{"compound": "amorphous hydrogenated silicon carbide (a-SiC:H) containing 42 at.% hydrogen (Si₄₀C₄₄H₆₀ model)", "system": "one CO molecule, bottleneck of the migration path in one cell (ring of 12 Si, 12 C), centred 1.31 Å from the nearest unperturbed host atom, with a shortest contact of 2.06 Å between C and H", "method": "rev-vdW-DF2 on r2SCAN+rVV10 geometries", "remark": "not checked against measurements; the glass is a bond-switching model; for the intact gas, which may also react with the glass", "barrier to permeation (highest point of the easiest path through the glass, relative to the free gas) [eV]": 1.96, "barrier to diffusion (highest point of the easiest path through the glass, relative to the lowest site) [eV]": 1.61}
{"compound": "densified a-SiO₂", "system": "one Ne atom, closest guest–host pair Ne···O at 2.30 Å, in one cell's bottleneck, bounded by a ring of 7 Si plus 7 O and centred 2.06 Å from the nearest atom of the glass without the guest", "method": "r2SCAN+rVV10", "remark": "not checked against measurements; the glass is a bond-switching model", "barrier to permeation (highest point of the easiest path through the glass, relative to the free gas) [eV]": 0.84, "barrier to diffusion (highest point of the easiest path through the glass, relative to the lowest site) [eV]": 0.98, "zero-point correction to the barrier to permeation [eV]": 0.04}
{"compound": "AlN glass", "system": "one He atom", "method": "PBE0-D3(BJ) on r2SCAN+rVV10 geometries", "remark": "not checked against measurements; a learned potential made the glass; in some cells counted from a lower form of the glass", "barrier to permeation (highest point of the easiest path through the glass, relative to the free gas, median over 5 cells) [eV]": 2.34, "barrier to diffusion (highest point of the easiest path through the glass, relative to the lowest site, median over 5 cells) [eV]": 1.82}
{"compound": "Si₂₈B₆P₄O₇₅ glass (a borophosphosilicate with Si, B and P in the atomic proportions 14:3:2)", "system": "one He atom, bottleneck ring of one model cell (7 Si, 1 B, 3 P, 11 O), center-to-nearest-atom distance 2.42 Å in the undisturbed glass, minimum contact distance 2.48 Å (He···O)", "method": "r2SCAN+rVV10", "remark": "not checked against measurements; the glass is a bond-switching model", "barrier to permeation (highest point of the easiest path through the glass, relative to the free gas) [eV]": 0.11, "barrier to diffusion (highest point of the easiest path through the glass, relative to the lowest site) [eV]": 0.16, "zero-point correction to the barrier to permeation [eV]": 0.04}
{"compound": "a-SiN:H ([H] = 20 at.%, cell composition Si₄₄N₆₂H₂₆)", "system": "one HF molecule, at the bottleneck of one simulation cell, in a ring of 7 Si and 7 N, centered 0.88 Å from the nearest atom of the unperturbed glass, shortest contact H–H 1.09 Å", "method": "r2SCAN+rVV10", "remark": "not checked against measurements; the glass is a bond-switching model; for the intact gas, which may also react with the glass", "barrier to permeation (highest point of the easiest path through the glass, relative to the free gas) [eV]": 2.19, "barrier to diffusion (highest point of the easiest path through the glass, relative to the lowest site) [eV]": 3.12, "zero-point correction to the barrier to permeation [eV]": 0.04}
{"compound": "fluorosilicate glass (SiOF) with 7% F (modelled as Si36F8O68)", "system": "one Ne atom, at one cell's bottleneck, in a ring of 7 Si and 7 O atoms, centred 2.04 Å from the nearest atom of the undisturbed glass, closest contact Ne to O 2.49 Å", "method": "rev-vdW-DF2 on r2SCAN+rVV10 geometries", "remark": "not checked against measurements; the glass is a bond-switching model", "barrier to permeation (highest point of the easiest path through the glass, relative to the free gas) [eV]": 0.30, "barrier to diffusion (highest point of the easiest path through the glass, relative to the lowest site) [eV]": 0.39}
{"compound": "non-crystalline SiOCN with 11 atom % H (represented by Si₄₀O₄₀N₁₈C₁₀H₁₄)", "system": "one Cl2 molecule", "method": "rev-vdW-DF2 on r2SCAN+rVV10 geometries", "remark": "not checked against measurements; the glass is a bond-switching model; for the intact gas, which may also react with the glass; may be too low, as a cell with no path isn't counted", "barrier to permeation (highest point of the easiest path through the glass, relative to the free gas, median over 2 cells) [eV]": 0.55, "barrier to diffusion (highest point of the easiest path through the glass, relative to the lowest site, median over 2 cells) [eV]": 1.09}
{"compound": "amorphous silicon oxycarbide with 9% C and no H (modelled as Si42C10O64)", "system": "one Cl2 molecule, at one cell's bottleneck, in a ring of 10 Si, 1 C and 9 O atoms, centred 2.39 Å from the nearest atom of the undisturbed glass, closest contact Cl to O 2.62 Å", "method": "r2SCAN+rVV10", "remark": "not checked against measurements; the glass is a bond-switching model; for the intact gas, which may also react with the glass", "barrier to permeation (highest point of the easiest path through the glass, relative to the free gas) [eV]": 0.94, "barrier to diffusion (highest point of the easiest path through the glass, relative to the lowest site) [eV]": 1.60, "zero-point correction to the barrier to permeation [eV]": 0.04}
{"compound": "porous low-k organosilicate glass (SiCOH) with two methyl groups per three Si atoms (simulated as Si₂₇C₁₈O₄₅H₅₄)", "system": "one CO2 molecule, diffusion bottleneck in a single cell, its center 2.64 Å from the closest atom of the guest-free glass, closest contact d(C–H) = 2.75 Å", "method": "PBE0-D3(BJ) on r2SCAN+rVV10 geometries", "remark": "not checked against measurements; the glass is a bond-switching model; one of the path's saddles is unconfirmed, so the barrier may be too low; a lower path may be missing", "barrier to permeation (highest point of the easiest path through the glass, relative to the free gas) [eV]": -0.18, "barrier to diffusion (highest point of the easiest path through the glass, relative to the lowest site) [eV]": 0.15}
{"compound": "amorphous carbon-doped silicon oxide (SiCOH) with a methyl/Si molar ratio of unity (represented by Si₂₂C₂₂O₃₃H₆₆)", "system": "one H2O molecule", "method": "rev-vdW-DF2 on r2SCAN+rVV10 geometries", "remark": "not checked against measurements; the glass is a bond-switching model; in some cells a lower path may be missing", "barrier to permeation (highest point of the easiest path through the glass, relative to the free gas, median over 5 cells) [eV]": -0.03, "barrier to diffusion (highest point of the easiest path through the glass, relative to the lowest site, median over 5 cells) [eV]": 0.48}
{"compound": "organosilicate glass (SiCOH) with one methyl group to three Si (modelled as Si30C10O55H30)", "system": "one H2O molecule, at one cell's bottleneck, centred 1.86 Å from the nearest atom of the undisturbed glass, closest contact H to O 1.91 Å", "method": "r2SCAN on r2SCAN+rVV10 geometries", "remark": "not checked against measurements; the glass is a bond-switching model", "barrier to permeation (highest point of the easiest path through the glass, relative to the free gas) [eV]": -0.06, "barrier to diffusion (highest point of the easiest path through the glass, relative to the lowest site) [eV]": 0.35}
{"compound": "amorphous SiO2 with one OH group to six Si (modelled as Si36O75H6)", "system": "one CH4 molecule, at one cell's bottleneck, in a ring of 10 Si and 10 O atoms, centred 2.37 Å from the nearest atom of the undisturbed glass, closest contact H to O 2.02 Å", "method": "PBE0-D3(BJ) on r2SCAN+rVV10 geometries", "remark": "not checked against measurements; the glass is a bond-switching model", "barrier to permeation (highest point of the easiest path through the glass, relative to the free gas) [eV]": 0.79, "barrier to diffusion (highest point of the easiest path through the glass, relative to the lowest site) [eV]": 1.16}
{"compound": "Si₃N₄ glass", "system": "one Ar atom, passing through the bottleneck of one cell (ring of 5 Si and 5 N), centred 2.03 Å from the nearest atom of the undeformed glass, tightest contact Ar to Si at 2.40 Å", "method": "r2SCAN on r2SCAN+rVV10 geometries", "remark": "not checked against measurements; a learned potential made the glass; bonds of the glass change", "barrier to permeation (highest point of the easiest path through the glass, relative to the free gas) [eV]": 7.07, "barrier to diffusion (highest point of the easiest path through the glass, relative to the lowest site) [eV]": 5.82}
{"compound": "Si₄O₅N₂ glass", "system": "one HF molecule, at the bottleneck of one simulation cell, within a ring of 8 Si, 3 N and 5 O, centered 1.91 Å from the nearest atom of the unperturbed glass, shortest contact H···O 1.80 Å", "method": "rev-vdW-DF2 on r2SCAN+rVV10 geometries", "remark": "not checked against measurements; a learned potential made the glass; for the intact gas, which may also react with the glass", "barrier to permeation (highest point of the easiest path through the glass, relative to the free gas) [eV]": 0.75, "barrier to diffusion (highest point of the easiest path through the glass, relative to the lowest site) [eV]": 1.18}
{"compound": "amorphous SiCN:H with a hydrogen content of 21 at.% (simulation cell Si₄₆N₃₂C₂₆H₂₈)", "system": "one Kr atom, bottleneck ring of one model cell (8 Si, 4 C, 4 N), center-to-nearest-atom distance 1.57 Å in the undisturbed glass, minimum contact distance 2.20 Å (Kr···H)", "method": "rev-vdW-DF2 on r2SCAN+rVV10 geometries", "remark": "not checked against measurements; the glass is a bond-switching model", "barrier to permeation (highest point of the easiest path through the glass, relative to the free gas) [eV]": 2.75, "barrier to diffusion (highest point of the easiest path through the glass, relative to the lowest site) [eV]": 3.07}
{"compound": "hydrogenated amorphous carbon (a-C:H) with 36% H (modelled as C96H54)", "system": "one NO molecule", "method": "r2SCAN on r2SCAN+rVV10 geometries", "remark": "not checked against measurements; the glass is a bond-switching model; the search can miss sites where the gas takes an electron or reacts; in some cells a lower path may be missing, or the barrier is only a lower bound for its path, or the gas reacts beyond the saddle", "barrier to permeation (highest point of the easiest path through the glass, relative to the free gas, median over 5 cells) [eV]": 1.50, "barrier to diffusion (highest point of the easiest path through the glass, relative to the lowest site, median over 5 cells) [eV]": 1.34}
{"compound": "amorphous SiCN:H with a hydrogen content of 39 at.% (simulation cell Si₃₆N₂₂C₂₈H₅₄)", "system": "one Xe atom, bottleneck ring of one model cell (13 Si, 10 C, 3 N), center-to-nearest-atom distance 1.63 Å in the undisturbed glass, minimum contact distance 2.60 Å (Xe···H)", "method": "r2SCAN+rVV10", "remark": "not checked against measurements; the glass is a bond-switching model", "barrier to permeation (highest point of the easiest path through the glass, relative to the free gas) [eV]": 1.46, "barrier to diffusion (highest point of the easiest path through the glass, relative to the lowest site) [eV]": 1.69, "zero-point correction to the barrier to permeation [eV]": 0.01}
{"compound": "TiSi₂O₆ glass", "system": "one H2 molecule, at the bottleneck of one simulation cell, within a ring of 3 Ti, 4 Si and 7 O, centered 2.22 Å from the nearest atom of the unperturbed glass, shortest contact H···O 2.05 Å", "method": "rev-vdW-DF2 on r2SCAN+rVV10 geometries", "remark": "not checked against measurements; a learned potential made the glass", "barrier to permeation (highest point of the easiest path through the glass, relative to the free gas) [eV]": 0.43, "barrier to diffusion (highest point of the easiest path through the glass, relative to the lowest site) [eV]": 0.56}
{"compound": "amorphous organosilica (SiCOH) with a quarter of its siloxane linkages replaced by Si-CH₂-Si (represented by Si₃₂C₁₆O₄₈H₃₂)", "system": "one CH4 molecule, bottleneck site of one cell, centred 1.76 Å from the nearest atom of the original gas-free glass, encircled by 8 Si, 3 C and 5 O ring atoms, nearest contact hydrogen to hydrogen at 1.90 Å", "method": "PBE0-D3(BJ) on r2SCAN+rVV10 geometries", "remark": "not checked against measurements; the glass is a bond-switching model", "barrier to permeation (highest point of the easiest path through the glass, relative to the free gas) [eV]": 0.69, "barrier to diffusion (highest point of the easiest path through the glass, relative to the lowest site) [eV]": 1.02}
{"compound": "amorphous SiBCN with 8% H (modelled as Si28B24N54C8H10)", "system": "one NH3 molecule, at one cell's bottleneck, in a ring of 4 Si, 5 B and 9 N atoms, centred 1.65 Å from the nearest atom of the undisturbed glass, closest contact N to H 1.84 Å", "method": "r2SCAN on r2SCAN+rVV10 geometries", "remark": "not checked against measurements; the glass is a bond-switching model; for the intact gas, which may also react with the glass; a lower path may be missing", "barrier to permeation (highest point of the easiest path through the glass, relative to the free gas) [eV]": 0.40, "barrier to diffusion (highest point of the easiest path through the glass, relative to the lowest site) [eV]": 1.53}
{"compound": "sp²-bonded a-BN", "system": "one Xe atom, closest guest–host pair Xe···N at 2.58 Å, in one cell's bottleneck, bounded by a ring of 7 B plus 7 N and centred 0.94 Å from the nearest atom of the glass without the guest", "method": "r2SCAN on r2SCAN+rVV10 geometries", "remark": "not checked against measurements; the glass is a bond-switching model; bonds of the glass change", "barrier to permeation (highest point of the easiest path through the glass, relative to the free gas) [eV]": 8.06, "barrier to diffusion (highest point of the easiest path through the glass, relative to the lowest site) [eV]": 8.05}